First-principles data

With r2SCAN, we obtain for a Zn atom (bonded to 4 O at 1.94 to 2.03 Å) in amorphous GaZnO_x (Ga/Zn = 2/1) (defect-free, melt-quenched sample 3) (remark: such values missed their lab check; a learned potential made the glass) a quadrupole coupling C_Q of ⁶⁷Zn of -18.8 MHz and a field-gradient asymmetry η of 0.54.
Calculations on a Zn atom (bonded to 3 O and 1 H; to 4 O without the defect; 1.71 Å from the defect) at interstitial H (charge -1; as H on metal; nearest metals Zn at 1.6 Å, Zn at 1.7 Å, Zn at 2.5 Å, Zn at 3.0 Å and Ga at 3.0 Å) in amorphous GaZnO_x (Ga/Zn = 1/5) with HSE06 on r2SCAN geometries (remark: such values missed their lab check; a learned potential made the glass; usually not the lowest form at this charge; includes a lasting rearrangement of the glass) yield a quadrupole coupling C_Q of ⁶⁷Zn of -15.8 MHz.
With r2SCAN, we obtain for a Zn atom (bonded to 5 O at 1.94 to 2.43 Å) in amorphous In-Zn oxide (In:Zn = 1:3) (defect-free, quenched sample 7) (remark: such values missed their lab check; a learned potential made the glass) a quadrupole coupling C_Q of ⁶⁷Zn of 27.2 MHz and a field-gradient asymmetry η of 0.65.
With LAK on r2SCAN geometries, we obtain for a Zn atom (bonded to 4 O; 3.82 Å from the defect) at an O vacancy (charge 0; the missing O was bonded to 1 In, 1 Ga and 1 Zn; nearest metals Zn at 1.5 Å, Ga at 1.7 Å, In at 2.5 Å, In at 3.1 Å and Ga at 3.4 Å) in amorphous multicomponent oxide with In, Ga and Zn cations in a mole ratio of 3:2:1 (remark: such values missed their lab check; a learned potential made the glass) a quadrupole coupling C_Q of ⁶⁷Zn of -23.1 MHz.
Calculations on a Zn atom (bonded to 4 O; 3.82 Å from the defect) at interstitial H (charge -1; as H on metal; nearest metals Zn at 1.7 Å, Zn at 1.7 Å, Zn at 2.6 Å, Zn at 2.7 Å and Zn at 3.0 Å) in amorphous In-Ga-Zn oxide (In:Ga:Zn = 2:1:3) with HSE06 on r2SCAN geometries (remark: such values missed their lab check; a learned potential made the glass; usually not the lowest form at this charge; includes a lasting rearrangement of the glass) yield a quadrupole coupling C_Q of ⁶⁷Zn of -17.2 MHz.
With LAK on r2SCAN geometries, we obtain for a Zn atom (bonded to 4 O; 2.47 Å from the defect) (the lower in coupling of 2 such) at interstitial H (charge -1; as a hydroxyl; nearest metals Zn at 2.4 Å, Zn at 2.5 Å, Zn at 2.5 Å, Zn at 2.6 Å and In at 3.0 Å) in amorphous InZnO_x (In/Zn = 2/1) (remark: such values missed their lab check; a learned potential made the glass; it may ionize in a larger cell; metals trap two of the electrons, and in HSE06 such forms are almost never as stable as charge +1) a quadrupole coupling C_Q of ⁶⁷Zn of -10.4 MHz.
Calculations on a Zn atom (bonded to 4 O; 2.60 Å from the defect) at interstitial H (charge -1; as a hydroxyl; nearest metals Zn at 2.2 Å, Zn at 2.4 Å, Zn at 2.5 Å, Zn at 2.6 Å and Zn at 2.7 Å) in amorphous GaZnO_x (Ga/Zn = 1/2) with LAK on r2SCAN geometries (remark: such values missed their lab check; a learned potential made the glass; metals trap two of the electrons, and in HSE06 such forms are almost never as stable as charge +1; includes a lasting rearrangement of the glass) yield a quadrupole coupling C_Q of ⁶⁷Zn of 36.4 MHz.
With r2SCAN, we obtain for a Zn atom (bonded to 5 O; to 4 O without the defect; 2.73 Å from the defect) at interstitial H (charge -1; as a hydroxyl; nearest metals Ga at 2.5 Å, Zn at 2.5 Å, Ga at 2.5 Å, Ga at 2.5 Å and Ga at 2.7 Å) in amorphous multicomponent oxide with In, Ga and Zn cations in a mole ratio of 1:4:1 (remark: such values missed their lab check; a learned potential made the glass; metals trap two of the electrons, and in HSE06 such forms are almost never as stable as charge +1; includes a lasting rearrangement of the glass; the sign means little, as η is near 1) a quadrupole coupling C_Q of ⁶⁷Zn of 25.1 MHz and a field-gradient asymmetry η of 0.96.
Calculations on a Zn atom (bonded to 6 O at 2.00 to 2.27 Å) in amorphous Ga-Zn oxide (Ga:Zn = 1:1) (defect-free, quenched sample 4) with HSE06 on r2SCAN geometries (remark: such values missed their lab check; a learned potential made the glass) yield a quadrupole coupling C_Q of ⁶⁷Zn of 15.9 MHz.
With LAK on r2SCAN geometries, we obtain for a Zn atom (bonded to 4 O; 3.31 Å from the defect) at interstitial H (charge -1; as H on metal; nearest metals Zn at 1.6 Å, In at 1.8 Å, Zn at 2.3 Å, Zn at 3.3 Å and In at 3.4 Å) in amorphous InZnO_x (In/Zn = 1/2) (remark: such values missed their lab check; a learned potential made the glass; usually not the lowest form at this charge) a quadrupole coupling C_Q of ⁶⁷Zn of 17.5 MHz.
Calculations on a Zn atom (neighbours O at 1.91, 1.99 and 2.00 Å; H at 1.62 Å; nearest metal In at 3.01 Å; 1.62 Å from the defect) at an O vacancy with one H 3.9 Å away (charge -1; as H on metal; the missing O was bonded to 2 In and 1 Zn; the metals nearest to the vacant site are Ga at 1.1 Å, Zn at 1.8 Å, Zn at 2.0 Å, In at 3.3 Å and Zn at 3.4 Å) in amorphous In-Ga-Zn oxide (In:Ga:Zn = 3:1:1) with r2SCAN (remark: such values missed their lab check; a learned potential made the glass; it may ionize in a larger cell; metals trap two of the electrons, and in HSE06 such forms are almost never as stable as charge +1) yield a quadrupole coupling C_Q of ⁶⁷Zn of 15.6 MHz and a field-gradient asymmetry η of 0.47.
With LAK on r2SCAN geometries, we obtain for a Zn atom (bonded to 4 O; 3.42 Å from the defect) at interstitial H (charge -1; as H on metal; nearest metals Zn at 1.7 Å, In at 1.9 Å, In at 2.8 Å, Zn at 2.8 Å and Zn at 2.9 Å) in amorphous InZnO_x (In/Zn = 1/5) (remark: such values missed their lab check; a learned potential made the glass; usually not the lowest form at this charge) a quadrupole coupling C_Q of ⁶⁷Zn of -25.6 MHz.